Calculated properties

r2SCAN+rVV10 gives C18H8S6 (space group #14) a nearest neighbours (C–H) of 1.08 Å, a nearest neighbours (C–C) of 1.35 Å and a nearest neighbours (C–S) of 1.72 Å.
DFT-r2SCAN gives Cu2BaP2S6 (space group #2) a nearest neighbours (P–S) of 2.02 Å, a nearest neighbours (Cu–S) of 2.25 Å and a nearest neighbours (Ba–S) of 3.15 Å.
r2SCAN+rVV10 gives C12H14CuN4O4 (space group #4) a nearest neighbours (C–H) of 1.07 Å, a nearest neighbours (C–O) of 1.24 Å, a nearest neighbours (C–N) of 1.33 Å and a nearest neighbours (Cu–O) of 1.95 Å.
r2SCAN+U gives Y3Al3Cr2O12 (space group Ia-3d) a nearest neighbours (Al–O) of 1.77 Å, a nearest neighbours (Cr–O) of 2.00 Å and a nearest neighbours (Y–O) of 2.33 Å.
DFT-r2SCAN predicts that TaTiSbO6 (space group #2) has a nearest neighbours (Ti–O) of 1.78 Å, a nearest neighbours (Ta–O) of 1.84 Å and a nearest neighbours (Sb–O) of 2.01 Å.
DFT-r2SCAN predicts that Al5InBa5 (space group #187) has a nearest neighbours (Al–Al) of 2.72 Å, a nearest neighbours (Ba–Al) of 3.51 Å and a nearest neighbours (Ba–In) of 3.51 Å.
r2SCAN+U predicts that RhFe2Ba3O9 (space group #164) has a nearest neighbours (Fe–O) of 1.93 Å, a nearest neighbours (Rh–O) of 1.95 Å and a nearest neighbours (Ba–O) of 2.83 Å.
r2SCAN+rVV10 predicts that C24H18N10O10 (space group #2) has a nearest neighbours (C–C) of 1.38 Å.
DFT-r2SCAN predicts that TaZrB3 (space group #63) has a nearest neighbours (B–B) of 1.83 Å, a nearest neighbours (Ta–B) of 2.42 Å and a nearest neighbours (Zr–B) of 2.51 Å.
DFT-r2SCAN gives CaPdGe (space group Pnma) a nearest neighbours (Pd–Ge) of 2.58 Å and a nearest neighbours (Ca–Pd) of 3.03 Å.
DFT-r2SCAN predicts that MgGeB2O6 (space group #148) has a nearest neighbours (B–O) of 1.38 Å, a nearest neighbours (Ge–O) of 1.90 Å and a nearest neighbours (Mg–O) of 2.11 Å.
r2SCAN+U gives Co2MnTi3P6O24 (space group #1) a nearest neighbours (P–O) of 1.48 Å, a nearest neighbours (Ti–O) of 1.86 Å, a nearest neighbours (Mn–O) of 2.03 Å and a nearest neighbours (Co–O) of 2.11 Å.
r2SCAN+rVV10 gives Tl3CsCl6 (space group #14) a nearest neighbours (Tl–Cl) of 2.60 Å and a nearest neighbours (Cs–Cl) of 3.33 Å.
DFT-r2SCAN predicts that InCaLi2 (space group #225) has a nearest neighbours (Li–Ca) of 3.06 Å and a nearest neighbours (Li–In) of 3.06 Å.
r2SCAN+rVV10 predicts that Gd6IrCl11 (space group C2/m) has a nearest neighbours (Gd–Ir) of 2.50 Å and a nearest neighbours (Gd–Cl) of 2.75 Å.
DFT-r2SCAN gives ZnRh4Sc2Y (space group #166) a nearest neighbours (Sc–Rh) of 2.57 Å, a nearest neighbours (Rh–Zn) of 2.68 Å and a nearest neighbours (Y–Rh) of 2.81 Å.